| crystal | case | functional | remark | electronic reaction energy [eV] | reaction free energy with each gas at 1 bar (200 °C) [eV] | reaction free energy with each gas at 1 bar (300 °C) [eV] | reaction free energy with each gas at 1 bar (400 °C) [eV] |
|---|---|---|---|---|---|---|---|
| the reaction Pt(acac)2(g) + 1/3 Si3H8(g) → PtSi(s) + 2 CH3C(O)CHCCH2(g) + 1/3 H2(g) + 2 H2O(g) | acac: acetylacetonate | r2SCAN+rVV10//rev-vdW-DF2 | this method missed its lab check, putting depositions too far uphill | 0.88 | -1.72 | -2.23 | -2.73 |